orthorhombic MoTa3Se8 (No. 44), -1% [100] uniaxial strain; rev-vdW-DF2; near-Fermi-level density of states (DOS, window half-width ≈ 0.4 eV) 0.611 states/eV per atom; energy difference ΔE with respect to the unstrained lattice 1.075 meV per atom; longitudinal stress in uniaxial tension (+) or compression (−) -1.465 GPa
monoclinic Ta4Se3S5 (No. 8), Cm ordering, 50% unlike pairs; r2SCAN+D3(BJ); V/N 20.9 Å3/atom
Mo5Ir (Amm2); HSE06; near-Fermi-level density of states (DOS, window half-width ≈ 0.2 eV) 0.775 states/eV per atom
cubic WYF6 (No. 225), -0.5% (001) biaxial strain; SCAN+rVV10; near-Fermi-level density of states (DOS, window half-width ≈ 0.2 eV) 1.692 states/eV per atom
chalcopyrite SnZnP2, +3% (110) biaxial strain, out-of-plane dimension fixed; PBEsol+D3; energy difference ΔE with respect to the unstrained lattice 22.15 meV per atom; average in-plane stress (tensile positive) 4.968 GPa
orthorhombic Hg3Mg2SeSTe3 (No. 20), in the unit cell of Mg2Cd3SeSTe3; PBEsol; m_e* 0.06 m_e
Ti5Mo4 (P-3m1), -2.4% biaxial strain in the (10-10) plane; r2SCAN+SOC; near-Fermi-level density of states (DOS, window half-width ≈ 0.2 eV) 1.079 states/eV per atom
orthorhombic Cd2Ni3Cu3 (No. 47); r2SCAN+rVV10; near-Fermi-level density of states (DOS, window half-width ≈ 0.2 eV) 0.481 states/eV per atom